First-principles data

[DFT-r2SCAN] Sc3AuC [I4/mcm]: density = 6.40 g/cm³
[DFT-r2SCAN] Sc4IrGa3 [P4/mmm] (remark: elastically unstable): density = 6.66 g/cm³
[r²SCAN+U] huebnerite manganese tungstate: density = 7.23 g/cm³; vs lab value: density = 7.18 g/cm³ (huebnerite)
[DFT-r2SCAN] Ba2CuAl7 [P-4m2]: density = 3.81 g/cm³
[DFT-r2SCAN] LaCu3Zn [I4mm]: density = 7.44 g/cm³
[DFT-r2SCAN] Zn8Al [I4/mmm]: density = 6.96 g/cm³
[DFT-r2SCAN] Mg3Zr2Ti2 [Cmmm]: density = 3.89 g/cm³
[r²SCAN+rVV10] LiSbO2 [P21/c]: density = 4.51 g/cm³
[DFT-r2SCAN] BaPdZnGa2 [I-4m2]: density = 6.83 g/cm³
[DFT-r2SCAN] AgAu2F8 [C2]: density = 6.61 g/cm³
[DFT-r2SCAN] Hf2Ti2Nb3 [R-3m]: density = 9.09 g/cm³
[DFT-r2SCAN] La2IrZn [P21/m] (remark: elastically unstable): density = 8.69 g/cm³